DFT results

## LaSbO4 in Pbcn, (010) surface, 6.5 Å film
PBEsol results
computed smallest direct gap: 2.769 eV

## NaCdSb in Pnma, no. 62, (010) surface plane, 7.1 Å thick film
LDA results
computed smallest direct gap: 0.529 eV